Simulation summary

formula  system  method  remark  result
α-Al2O3  fluorine substitutional on oxygen adjacent to a magnesium substitutional on aluminum, charge -1, spin 1/2, about C1 symmetry, nucleus: Al with 5 O at 1.83 to 2.04 Å, with the most spin  PBEsol on HSE06 geometries  this charge is never the stable one  quadrupole coupling eQVzz/h of ²⁷Al -5.06 MHz; net spin on the atom (in its Voronoi cell) 0.244 electrons
AlN  yttrium substitutional on aluminum adjacent to an yttrium substitutional on aluminum, charge -1, spin 1/2, about Cs symmetry, nucleus: Al with 4 N at 1.79 to 1.92 Å, 3.28 Å from the atom with the most spin  DD-PBE0 on HSE06 geometries  the sign means little, as η is near 1  quadrupole coupling eQVzz/h of ²⁷Al 4.68 MHz